First-principles data

| crystal | case | functional | remark | free-surface segregation energy from a substitutional site in bulk NiSi2 (negative if bound) (antisite atom on the TaN fracture surface) [eV] |
|---|---|---|---|---|
| Si substituting for Ni at the coincidence interface of Si-terminated NiSi2(111) with Ta-terminated WC-type TaN(0001) | 1 antisite/0.88 nm², 7:12 surface-cell match, twist angle 10.9°, strain in TaN of -1% and -1% | r2SCAN meta-GGA | not checked against measurements; an idealized interface, with no sites tried inside the TaN; the host has moments that may be an artifact; the conductor would break within itself first | -1.18 |